vanadium(III) fluoride (VF3) [P21/c, No. 14] by r2SCAN+U → mean electron effective mass 14.00 m_e